We ran r²SCAN+rVV10, against HSE06's band edges on a N atom occupying a S lattice site in orthorhombic GeS in Pnma, no. 62 and found that its N acceptor ionization energy is 0.24 eV and its depth of the defect's deepest level from the nearer band edge is 0.24 eV.